Crystal & Space group & Functional & Normalized volume derivative of the magnetic moment, (V/M)(dM/dV) & Bulk modulus [GPa] \\
\hline
Al2Ti3Hf3 & Pmmm & r²SCAN & 8.87 & 104 \\
PdNi2Cr & P4/mmm & r²SCAN & 1.40 & 174 \\